Relaxed structures from a DFT study of C on O's site next to Y on Zr's site in ZrO2 (P21/c); at a 3-fold site of O

They can include metastable forms, forms that only their symmetry keeps from distorting, and reference structures, such as a clean host or a free molecule. Many lattices were held, and may come from another functional. Learned potentials proposed many of the starting structures, and made any amorphous part.

A supercell with the defect (1 C, 47 O, 1 Y and 23 Zr atoms, charge +3), relaxed in r2SCAN:
72
Lattice="-6.0151 5.2249 5.2704 -6.0151 -5.2249 5.2704 3.43 0 10.5114" pbc="T T T"
O -3.415 1.042 3.33
Zr -1.842 -0.194 3.741
Zr -4.678 -2.839 4.14
Zr -4.663 2.418 4.204
O -3.024 -1.652 4.544
O -1.04 1.268 5.126
O -5.819 -1.266 5.362
O -0.668 -1.302 5.398
O -5.788 3.965 5.447
O -3.794 1.515 5.907
O -3.923 -3.605 6.038
Zr -2.091 2.678 6.322
Zr -2.285 -2.383 6.426
Zr -5.338 -4.905 6.749
Zr -5.138 0.177 6.697
Zr 0.129 0.214 6.755
O -3.462 -0.917 7.217
O -6.778 -3.846 7.742
O -6.619 1.295 7.839
O -1.444 1.262 7.769
O -6.209 -1.315 7.987
O -1.026 -1.331 8.019
O -6.252 3.897 8.046
C -3.558 2.563 8.273
O -4.428 -4.378 8.532
O -4.129 1.383 8.459
O -9.438 0.978 8.645
O 0.889 0.968 8.586
Zr -7.824 -0.279 9.037
Zr -2.486 -0.275 9.015
Zr 2.535 -0.206 8.968
O -3.794 3.324 9.299
Zr -5.486 -2.811 9.376
Zr -5.853 2.401 9.519
O -3.824 -1.631 9.742
O -9.134 -1.482 10.105
O -1.981 1.286 10.367
O -7.227 1.232 10.453
O -6.606 -1.311 10.583
O -1.445 -1.245 10.628
O -4.762 1.672 11.144
O -4.671 -3.575 11.205
O 0.401 1.66 11.191
Zr -3.027 -2.375 11.635
Zr -3.009 2.738 11.69
Zr -5.969 0.193 12.038
Zr -0.788 0.232 12.023
O -4.237 4.259 12.27
O -4.288 -0.943 12.386
O 0.856 -0.947 12.397
O -2.375 -3.892 13.042
O -2.371 1.33 13.03
O -7.482 1.406 13.024
O -7.146 -1.336 13.15
O -1.915 -1.331 13.265
O -1.936 3.88 13.316
O -5.134 0.973 13.838
Zr -3.493 -0.212 14.23
Y -8.553 -0.012 14.346
Zr -6.394 -2.813 14.647
Zr -6.31 2.404 14.686
O -4.794 -1.583 15.043
O -4.676 3.565 15.027
O -2.87 -3.915 15.638
O -2.787 1.3 15.654
O -7.845 1.396 15.775
O -7.575 -1.32 15.966
O -5.489 1.577 16.521
Zr -3.992 -2.349 16.865
Zr -3.928 2.818 16.904
Zr -6.829 0.222 17.342
O -5.247 -1.063 17.799

A supercell with the defect (1 C, 47 O, 1 Y and 23 Zr atoms, charge +3), relaxed in HSE06:
72
Lattice="-6.0151 5.2249 5.2704 -6.0151 -5.2249 5.2704 3.43 0 10.5114" pbc="T T T"
O -3.425 1.03 3.333
Zr -1.848 -0.195 3.742
Zr -4.676 -2.838 4.144
Zr -4.662 2.414 4.21
O -3.025 -1.652 4.55
O -1.033 1.262 5.126
O -5.829 -1.262 5.366
O -0.675 -1.306 5.403
O -5.789 3.972 5.456
O -3.803 1.52 5.91
O -3.926 -3.603 6.031
Zr -2.087 2.666 6.321
Zr -2.293 -2.384 6.425
Zr -5.141 0.176 6.697
Zr -5.349 -4.89 6.753
Zr 0.136 0.209 6.762
O -3.463 -0.918 7.222
O -6.778 -3.837 7.742
O -6.608 1.305 7.837
O -1.429 1.258 7.767
O -6.216 -1.311 7.992
O -1.035 -1.334 8.025
O -6.268 3.906 8.052
C -3.551 2.55 8.265
O -4.425 -4.361 8.52
O -4.126 1.384 8.463
O -9.441 0.977 8.645
O 0.892 0.963 8.586
Zr -7.825 -0.276 9.035
Zr -2.484 -0.277 9.013
Zr 2.538 -0.208 8.966
O -3.801 3.333 9.26
Zr -5.484 -2.806 9.384
Zr -5.851 2.409 9.521
O -3.822 -1.631 9.749
O -9.115 -1.51 10.083
O -7.213 1.232 10.448
O -1.973 1.288 10.364
O -6.611 -1.311 10.586
O -1.456 -1.241 10.631
O -4.761 1.684 11.143
O -4.671 -3.579 11.201
O 0.395 1.666 11.194
Zr -3.031 -2.374 11.631
Zr -3.004 2.738 11.696
Zr -5.966 0.195 12.04
Zr -0.785 0.229 12.026
O -4.235 4.255 12.283
O -4.288 -0.941 12.389
O 0.854 -0.943 12.402
O -2.368 -3.892 13.041
O -2.368 1.328 13.025
O -7.476 1.407 13.019
O -7.155 -1.335 13.146
O -1.926 -1.334 13.267
O -1.939 3.875 13.322
O -5.14 0.968 13.841
Zr -3.497 -0.215 14.226
Y -8.549 -0.004 14.343
Zr -6.39 -2.817 14.651
Zr -6.303 2.406 14.691
O -4.791 -1.592 15.041
O -4.672 3.567 15.034
O -2.864 -3.913 15.637
O -2.785 1.299 15.655
O -7.837 1.399 15.773
O -7.59 -1.313 15.97
O -5.495 1.597 16.524
Zr -3.999 -2.344 16.863
Zr -3.928 2.824 16.904
Zr -6.826 0.232 17.345
O -5.234 -1.038 17.785

A supercell with the defect (1 C, 47 O, 1 Y and 23 Zr atoms, charge +3), relaxed in PBEsol:
72
Lattice="-6.0151 5.2249 5.2704 -6.0151 -5.2249 5.2704 3.43 0 10.5114" pbc="T T T"
O -3.425 1.021 3.343
Zr -1.84 -0.206 3.742
Zr -4.684 -2.848 4.143
Zr -4.668 2.408 4.204
O -3.021 -1.666 4.536
O -1.04 1.262 5.132
O -5.818 -1.262 5.36
O -0.671 -1.301 5.398
O -5.785 3.973 5.443
O -3.806 1.53 5.919
O -3.931 -3.599 6.043
Zr -2.089 2.679 6.322
Zr -2.287 -2.376 6.422
Zr -5.143 0.184 6.7
Zr -5.352 -4.895 6.753
Zr 0.129 0.219 6.761
O -3.458 -0.91 7.211
O -6.784 -3.838 7.749
O -6.616 1.3 7.837
O -1.444 1.262 7.775
O -6.208 -1.316 7.988
O -1.027 -1.335 8.019
O -6.253 3.899 8.044
C -3.545 2.55 8.268
O -4.429 -4.379 8.534
O -4.131 1.373 8.465
O 0.883 0.956 8.598
O -9.445 0.966 8.655
Zr -7.819 -0.284 9.033
Zr -2.481 -0.282 9.017
Zr 2.539 -0.214 8.968
O -3.786 3.326 9.285
Zr -5.49 -2.818 9.381
Zr -5.851 2.4 9.52
O -3.819 -1.642 9.737
O -9.119 -1.511 10.073
O -7.222 1.229 10.45
O -1.981 1.284 10.372
O -6.606 -1.308 10.585
O -1.443 -1.245 10.629
O -4.677 -3.565 11.216
O -4.762 1.688 11.152
O 0.393 1.677 11.205
Zr -3.023 -2.367 11.633
Zr -2.999 2.748 11.692
Zr -5.969 0.2 12.034
Zr -0.789 0.239 12.025
O -4.235 4.263 12.278
O -4.279 -0.928 12.375
O 0.862 -0.934 12.391
O -2.377 -3.89 13.043
O -2.37 1.333 13.033
O -7.478 1.407 13.019
O -7.144 -1.337 13.15
O -1.916 -1.334 13.263
O -1.932 3.877 13.313
O -5.144 0.957 13.85
Zr -3.491 -0.22 14.227
Y -8.544 -0.01 14.337
Zr -6.398 -2.819 14.649
Zr -6.31 2.398 14.688
O -4.785 -1.6 15.029
O -4.672 3.556 15.024
O -2.877 -3.913 15.639
O -2.793 1.298 15.656
O -7.846 1.393 15.774
O -7.576 -1.313 15.963
O -5.499 1.598 16.532
Zr -3.986 -2.338 16.862
Zr -3.924 2.826 16.903
Zr -6.832 0.232 17.343
O -5.233 -1.036 17.776

A supercell with the defect (1 C, 47 O, 1 Y and 23 Zr atoms, charge +3), relaxed in RPBE:
72
Lattice="-6.0151 5.2249 5.2704 -6.0151 -5.2249 5.2704 3.43 0 10.5114" pbc="T T T"
O -3.396 1.066 3.322
Zr -1.838 -0.197 3.743
Zr -4.674 -2.844 4.138
Zr -4.659 2.419 4.208
O -3.034 -1.636 4.551
O -1.039 1.272 5.125
O -5.819 -1.271 5.363
O -0.662 -1.3 5.398
O -5.789 3.959 5.449
O -3.781 1.501 5.901
O -3.909 -3.619 6.034
Zr -2.094 2.69 6.326
Zr -2.285 -2.376 6.428
Zr -5.328 -4.91 6.742
Zr -5.141 0.179 6.694
Zr 0.131 0.223 6.751
O -3.471 -0.927 7.222
O -6.775 -3.851 7.739
O -6.629 1.289 7.836
O -1.448 1.262 7.771
O -6.209 -1.315 7.986
O -1.019 -1.329 8.019
O -6.246 3.896 8.044
C -3.558 2.565 8.257
O -4.418 -4.377 8.527
O -4.136 1.378 8.458
O -9.421 0.995 8.634
O 0.905 0.995 8.573
Zr -7.827 -0.288 9.042
Zr -2.485 -0.277 9.019
Zr 2.533 -0.208 8.971
O -3.803 3.34 9.28
Zr -5.483 -2.818 9.369
Zr -5.857 2.394 9.517
O -3.835 -1.615 9.748
O -9.158 -1.445 10.147
O -1.986 1.286 10.371
O -7.235 1.231 10.456
O -6.601 -1.311 10.582
O -1.441 -1.246 10.631
O -4.752 1.66 11.134
O -4.651 -3.595 11.189
O 0.417 1.639 11.178
Zr -3.027 -2.37 11.637
Zr -3.01 2.739 11.698
Zr -5.971 0.199 12.035
Zr -0.787 0.238 12.023
O -4.248 4.248 12.274
O -4.304 -0.964 12.398
O 0.839 -0.967 12.41
O -2.374 -3.893 13.038
O -2.369 1.328 13.033
O -7.484 1.405 13.025
O -7.148 -1.33 13.155
O -1.913 -1.329 13.269
O -1.935 3.882 13.322
O -5.114 0.997 13.821
Zr -3.494 -0.219 14.234
Y -8.55 -0.009 14.347
Zr -6.399 -2.813 14.646
Zr -6.307 2.4 14.684
O -4.692 3.586 15.039
O -4.818 -1.554 15.063
O -2.87 -3.915 15.634
O -2.787 1.301 15.651
O -7.843 1.397 15.773
O -7.58 -1.319 15.969
O -5.47 1.548 16.507
Zr -3.992 -2.347 16.87
Zr -3.93 2.819 16.91
Zr -6.827 0.223 17.339
O -5.272 -1.1 17.827
